When the Ta2MnAl3 (12-32) surface (space group R-3m) is calculated with DFT-r2SCAN, the work function φ is 4.21 eV.
We ran DFT-r2SCAN on the Zr7W2Ge2C8 (0001) surface (space group P63/mmc) and found that its work function φ is 5.77 eV.
Experiment gives Tm (hcp, P63/mmc) a work function of 3.12 eV (thermionic). When the face-centered cubic Tm (100) surface is calculated with DFT-r2SCAN, the work function φ is 2.73 eV.
When the CsTa9W4GaBi4 (001) surface (space group Pmma) is calculated with DFT-r2SCAN, the work function φ is 4.88 eV.
We ran DFT-r2SCAN on the ZrIr (111) surface (space group Cmcm) and found that its work function φ is 4.17 eV.
When the (001) surface of Y3RhC4 (space group C2/m) is calculated with r2SCAN+rVV10, the work function φ is 2.73 eV.
When the BaCuGe (100) surface (space group Pnma) is calculated with DFT-r2SCAN, the work function φ is 3.33 eV.
We ran DFT-r2SCAN on the Pd4Sb (11-2) surface (space group P-1) and found that its work function φ is 4.86 eV.
When the RhTc2O6 (10-10) surface (space group P-31m) is calculated with DFT-r2SCAN, the work function φ is 5.54 eV.
When the Y6Pt7Cu (10-10) surface (space group R-3) is calculated with DFT-r2SCAN, the work function φ is 3.18 eV.
When the NiAs-type NiBi (10-11) surface (NM calculation) is calculated with DFT-r2SCAN, the work function φ is 4.34 eV.
We ran DFT-r2SCAN on the (103) surface of NbO2 (space group I41/amd) and found that its work function φ is 2.79 eV.
We ran DFT-r2SCAN on the NdMgGa2 (116) surface (space group I41/amd) and found that its work function φ is 3.88 eV.
We ran DFT-r2SCAN on the LaCo2Al9 (20-21) surface (space group P6/mmm) (NM calculation) and found that its work function φ is 4.29 eV.
When Zr (P63/mmc) is measured, the work function is 4.21 eV (polycrystal, thermionic). We ran DFT-r2SCAN on the (11-21) surface of α-Zr (space group P63/mmc) and found that its work function φ is 3.34 eV.
When the LaTiN2 (001) surface (space group P4/nmm) is calculated with DFT-PBEsol, the work function φ is 2.71 eV.
We ran DFT-r2SCAN on the Zr6ON2 (120) surface (space group Pnnm) and found that its work function φ is 3.75 eV.
When TaAl3 (phase not stated) is measured, the work function is 3 eV (1500 K, approximate). We ran DFT-r2SCAN on the D022 TaAl3 (101) surface (space group I4/mmm) and found that its work function φ is 4.39 eV.
When the (010) surface of Zr2Se (space group Pnnm) is calculated with DFT-r2SCAN, the work function φ is 3.55 eV.
We ran DFT-r2SCAN on the (10-14) surface of Sc2C (space group R-3m) and found that its work function φ is 3.07 eV.
We ran DFT-r2SCAN on the PmAl3 (0001) surface (space group R-3m) and found that its work function φ is 3.61 eV.
When the (116) surface of Pd5Pt4Bi (space group I4/mmm) is calculated with DFT-r2SCAN, the work function φ is 4.98 eV.
When the PdCu2Be3 (11-20) surface (space group P-3m1) is calculated with DFT-r2SCAN, the work function φ is 5.02 eV.
When the Hf6Ta19C21N6 (0001) surface (space group P-31m) is calculated with DFT-r2SCAN, the work function φ is 3.88 eV.